First-principles data

crystal, case, theory, superconducting temperature with 0.02 electrons per atom in r2SCAN [K], superconducting temperature by anisotropic theory with 0.02 electrons per atom in r2SCAN [K], electron-phonon coupling λ with 0.02 electrons per atom in r2SCAN, logarithmic mean energy of the phonons that couple with 0.02 electrons per atom in r2SCAN [meV]
perovskite barium stannate, "carriers: electrons, per-atom: 0.02", r2SCAN, 0.0, 0.0, 0.14, 53.2